r2SCAN predicts that MgCdHg3S5 (R3m) (-1.5% (10-10) biaxial strain) has a strain component in the direction normal to (10-10) of 1.733 %.

r2SCAN predicts that LaBiSc2O6 (Imm2) has a mean atomic volume of 13.3 Å³/atom.